First-principles data

Crystal, Space group, Case, Functional, Remark, Isotropic HFCC of magnesium-25 [MHz], Anisotropic ²⁵Mg hyperfine coupling constant b (A∥ = a + 2b) [MHz]
magnesium monoxide (MgO), Fm-3m, "substitutional Os impurity at the Mg site, charge -1, spin 1/2, about D4h symmetry, nucleus: Mg with 6 O at 2.07 to 2.16 Å, 2.94 Å from the atom with the most spin, mean of 8 alike", hybrid DFT (HSE06), the isotropic part lacks core polarization, -0.62, -0.17
beta-gallium sesquioxide, C2/m, "substitutional F impurity at the O site paired with a substitutional Mg impurity at the Ga site, charge +1, spin 1/2, on the O site with 3 Ga at a mean 1.91 Å and the Ga site with 6 O at a mean 2.00 Å, about C1 symmetry, nucleus: Mg with 5 O at 1.96 to 2.13 Å and 1 F at 2.11 Å, part of the defect, 2.13 Å from the atom with the most spin", PBEsol on HSE06 geometries, the isotropic part lacks core polarization, 1.93, -0.15
h-boron nitride, P63/mmc, "B-on-N antisite paired with a substitutional Mg impurity at the B site, at the measured lattice, charge 0, spin 1/2, about C1 symmetry, nucleus: Mg with 3 N at 1.92 to 2.15 Å, part of the defect, 2.28 Å from the atom with the most spin", hybrid DFT (HSE06), the isotropic part lacks core polarization, -18.4, -1.85
alpha-Al2O3, R-3c, "Mg on Al's site next to Mg on Al's site, charge 0, spin 1, about Ci symmetry, nucleus: Mg with 6 O at 1.90 to 2.25 Å, part of the defect, 2.01 Å from the atom with the most spin, mean of 2 alike", hybrid DFT (HSE06), the isotropic part lacks core polarization, 2.36, 0.23
wurtzite AlN, P63mc, "Mg on Al's site next to a vacancy of N, charge +1, spin 1/2, about Cs symmetry, nucleus: Mg with 3 N at 1.99 to 2.01 Å, part of the defect, 3.33 Å from the atom with the most spin", PBEsol on HSE06 geometries, the isotropic part lacks core polarization, -8.35, -1.78